Formula, Space group, Case, Theory, Remark, Result
BaSrAgBi, F-43m, +3% biaxial strain in the (111) plane, AM05, -, E_strain 10.34 meV atom⁻¹; ⟨σ_∥⟩ (tension positive) 1.638 GPa
MgGeN2, R-3m, "+3% biaxial strain in the (10-10) plane, other dimensions held", PBEsol, -, E_strain 24.01 meV atom⁻¹; ⟨σ_∥⟩ (tension positive) 12.70 GPa
Ga2NAs, "P3m1, trigonal", (11-20) in-plane biaxial strain of +0.5%, PBEsol, -, E_strain 0.237 meV atom⁻¹; ⟨σ_∥⟩ (tension positive) 0.755 GPa
ordered Mg0.5Zn0.5Se0.5Te0.5, "R3m, rhombohedral", (0001) in-plane biaxial strain of +1.6%, PBEsol, -, E_strain 3.581 meV atom⁻¹; ⟨σ_∥⟩ (tension positive) 1.466 GPa
ZnMoN2, "P63/mmc, hexagonal", (0001) in-plane biaxial strain of -0.5%, LDA, -, E_strain 1.030 meV atom⁻¹; ⟨σ_∥⟩ (tension positive) -3.495 GPa
BeZn3Te4, R3m, +2.25% shear strain between [1-100] and [0001], PBEsol, -, E_strain 1.001 meV atom⁻¹; shear stress τ 0.542 GPa
AgCNS, "R3m, rhombohedral", "[1-100] axis strained by +1.5%, remaining dimensions unchanged", LDA, -, E_strain 0.281 meV atom⁻¹; axial stress under uniaxial loading (tensile positive) 0.547 GPa
Mg2Pb2SnS5, R3m, -1.2% uniaxial strain along [0001], PBEsol, -, E_strain 0.722 meV atom⁻¹; axial stress under uniaxial loading (tensile positive) -0.864 GPa
Al6N5P, "P31m, trigonal", (0001) in-plane biaxial strain of +1.2%, PBEsol, -, E_strain 3.786 meV atom⁻¹; ⟨σ_∥⟩ (tension positive) 4.330 GPa
PtNi5, "P-6m2, hexagonal", (0001) in-plane biaxial strain of -1.5%, HSE06, "doubtful: the run may have ended in a false, metastable or unconverged electronic or spin state", E_strain 75.74 meV atom⁻¹
ordered SrCaMgAs0.5P1.5, "Cm, monoclinic", under +0.75% shear between [001] and [010], MACE-MPA-0 (machine-learned potential), -, E_strain 0.166 meV atom⁻¹; shear stress τ 0.283 GPa
CsInBr2, R-3m, +0.75% biaxial strain in the (0001) plane, BLYP, -, E_strain 0.261 meV atom⁻¹; ⟨σ_∥⟩ (tension positive) 0.119 GPa